Simulation summary

Mg5Ir6Si (space group No. 71) / r2SCAN meta-GGA / perceptual lightness L* 76 / CIE 1976 a* coordinate -4 / CIE b* 1 / C* (CIELAB color) 4
IrAgB (space group No. 43) / r2SCAN meta-GGA / nearest-neighbour bond length d(Ir–B) 2.13 Å / nearest-neighbour bond length d(Ag–B) 2.40 Å
HfRh6Ge4 (space group P-6m2) / r2SCAN meta-GGA / calculated E_gap 0.0 eV
Sr3MgSiN4 (space group No. 52) / r2SCAN meta-GGA / Si 3p PDOS per atom integrated over occupied states 1.1 / centroid of the occupied Si 3p PDOS (E_VBM = 0) -3.41 eV / N 2p PDOS per atom integrated over occupied states 4.7 / centroid of the occupied N 2p PDOS (E_VBM = 0) -1.82 eV